Simulation summary

FeCoPt6Ni6 in Cm; SevenNet-0 (machine-learned potential); average volume per atom: 13.1 Å^3/atom
MgScPdNi in F-43m, neutral vacant nickel site, 32-atom cell, chemical potentials of the pure elements; r²SCAN+rVV10; energy of formation: 0.70 eV
V3W5 in Im-3m, zirconium atom occupying a tungsten lattice site (next to 8 W), 1 in every 20 substituted; HSE06; substitution energy E_sub: 1.94 eV
Pt2SSe3 in Pm, freestanding sheet, thickness 1 layer; rVV10; ΔHf: -0.25 eV atom⁻¹
CaRhSiN in P4/nmm, (100) facet, slab thickness = 3.9 Å; GAM (remark: doubtful); work function φ: 3.39 eV
cubic Mo4GaS8, tungsten atom occupying a molybdenum lattice site, 6.25% W-doped; HSE06; largest local spin magnetic moment μ_spin: 0.212 Bohr magnetons
Zr3CP in Cmcm, (100) surface, 5.2 Å film; vdW-DF3-opt2; work function φ: 3.73 eV
Y4Se3S in Pm-3m, titanium atom occupying an yttrium lattice site (next to 6 Se), 1 in every 16 substituted; MS1 (remark: doubtful: it includes the strain energy of another functional's geometry); substitution energy E_sub: 1.97 eV
MgAl10O16 in R3m, neutral O vacancy (site 4 of 8), 27-atom cell, from the pure elements; WC (remark: doubtful: it includes the strain energy of another functional's geometry); energy of formation: 6.50 eV
Pb5SnTe6 in C2/m; BEEF-vdW (remark: doubtful: it includes the strain energy of another functional's geometry); ΔHf: -0.40 eV atom⁻¹
CrPdAu2 in P4/mmm, neutral palladium on the chromium site, 32-atom cell, chemical potentials of the pure elements; SevenNet-l3i5 (machine-learned potential); energy of formation: -0.87 eV
Hf4RhPd3 in Pm, silver atom occupying a palladium lattice site (site 2 of 3), 1 in every 12 substituted; PET-OMat-S (machine-learned potential); substitution energy E_sub: 1.56 eV
Cu4MnNiGe2S8 in Amm2; PBEsol; average volume per atom: 17.8 Å^3/atom
LiTaO2 in P63/mmc; PBEsol; harmonic mean of the directional hole effective masses: 0.649 m_0; G_VRH: 115.4 GPa; E_Hill: 283.2 GPa; elastic modulus C11: 478.8 GPa; elastic modulus C12: 119.3 GPa
Y2Ni6B in Fm-3m, (111) facet, slab thickness = 4.5 Å; vdW-DF3-opt2 (remark: doubtful: it includes the strain energy of another functional's geometry); surface formation energy: 1.56 J/m²
antimony oxysulfide in Cmc21; TASK; calculated smallest valence-to-conduction band gap at the same k-point: 1.100 eV
V2MnPd6 in C2/m; PBEsol (remark: doubtful); ΔHf: -0.22 eV atom⁻¹
Zr2Sn in I4/mmm; GAM (remark: doubtful: it includes the strain energy of another functional's geometry); ΔHf: -0.43 eV atom⁻¹
Pt5In3 in Pbam; r²SCAN+rVV10; N(E) within ~0.4 eV of EF: 0.308 states/eV per atom
HfTiPd4 in Cmmm; MACE-MPA-0 (machine-learned potential); average volume per atom: 16.5 Å^3/atom
cadmium cyanamide in R-3m; HSE06; ΔHf: 0.07 eV atom⁻¹
InAlGaP3 in Cm; r2SCAN; harmonic mean of the directional hole effective masses: 0.293 m_0; excess enthalpy over a mechanical mixture of C2/m InGa2P3 and C2/m InAl2P3: -2.838 meV per atom
Ca2GaAl2 in C2/m, Sn substituting for Ga, 1 in 6; AM05 (remark: doubtful: it includes the strain energy of another functional's geometry); substitution energy E_sub: -0.01 eV
K2Sn3Te5 in C2/m, (100) facet, slab thickness = 20.4 Å; HSE06; calculated energy band gap: 0.53 eV